{"formula": "Cu₄BiP₃S₄", "sg": "Pm", "xc": "DFT (PBEsol)", "mean P–neighbor distance (2 nearest neighbors) [Å]": 2.192}
{"formula": "Cs₄Si₂As₃P", "sg": "Cm", "xc": "DFT (PBEsol)", "mean P–neighbor distance (2 nearest neighbors) [Å]": 2.281, "mean As–neighbor distance (2 nearest neighbors) [Å]": 2.397}